a near-interface O vacancy with added NH, for a-SiO2 on a-InGaZnO4 (z = 0.3 Å into amorphous SiO2, with z = 0 at interface 1) was studied in DFT-r2SCAN (remark: one site in one model; shallow levels aren't counted; the passivant doesn't stay bonded at the defect; includes a wider rearrangement of the stack), where its energetically favored charge state with the Fermi level at the top of the valence band of amorphous InGaZnO4 equals 3 e and its equilibrium charge state at EF = EC in a-InGaZnO4 equals 0.00 e.
Within DFT-HSE06, V_Al near the a-Al2O3/a-InGaZnO4 interface (z = 1.8 Å into amorphous Al2O3, with z = 0 at interface 1) (remark: one site in one model; shallow levels aren't counted; includes a wider rearrangement of the stack) is found to have an energetically favored charge state with the Fermi level at the top of the valence band of amorphous InGaZnO4 of 0.00 e and an equilibrium charge state at EF = EC in a-InGaZnO4 of -3 e.